Computed values

At the DFT-LDA level, NiZn (space group Pm-3m, #221) (same cell size and shape as NiNb) shows a calculated E_g of 0.00 eV. According to HLE17, Ba2Bi2O7 (space group C2/m, #12) has a calculated E_g of 1.42 eV. According to MGGAC, MoCo (space group Pm-3m, #221) (remark: not the ground state) has a calculated E_g of 0.00 eV. According to r2SCAN meta-GGA, ZnHg3TeSe3 (space group Cm, #8) has a calculated E_g of 0.00 eV.